* GeC (space group P42/mnm): GFN1-xTB (tight binding) m_e* 0.26 m0
* RhTeBr (space group P21/m): LDA (remark: doubtful: the gap is so narrow that the bands may be inverted) m_e* 0.38 m0